When an O atom (bonded to 2 In and 1 Zn; to 3 In and 1 Zn without the defect; 3.68 Å from the defect) at interstitial H (charge -1; as a hydroxyl; nearest metals Zn at 2.5 Å, In at 2.6 Å, In at 2.6 Å, Zn at 2.7 Å and In at 2.9 Å) in amorphous In-Zn oxide (In:Zn = 2:1) is calculated with r²SCAN (remark: not checked against measurements; a learned potential made the glass; it may ionize in a larger cell; metals trap two of the electrons, and in HSE06 such forms are almost never as stable as charge +1; includes a lasting rearrangement of the glass; without the cell's charged background, about 0.2 eV higher per unit of positive charge; with the core hole its sign may differ), the initial-state O 1s binding-energy shift (relative to its element's mean in the defect-free film) is -0.28 eV and the initial-state O 1s binding-energy shift (relative to the same atom without the defect) is -0.11 eV.
We ran r²SCAN on an O atom (bonded to 2 In and 1 Ga; 3.69 Å from the defect) at an O vacancy with one H 4.2 Å away (charge -1; as H on metal; the missing O was bonded to 2 In, 1 Ga and 1 Zn; the metals nearest to the vacant site are In at 1.6 Å, In at 2.0 Å, Zn at 2.2 Å, Ga at 3.3 Å and Ga at 3.4 Å) in a-InGaZnO4 (remark: not checked against measurements; a learned potential made the glass; metals trap two of the electrons, and in HSE06 such forms are almost never as stable as charge +1; without the cell's charged background, about 0.2 eV higher per unit of positive charge; with the core hole its sign may differ) and found that its initial-state O 1s binding-energy shift (relative to its element's mean in the defect-free film) is -0.17 eV and its initial-state O 1s binding-energy shift (relative to the same atom without the defect) is -0.24 eV.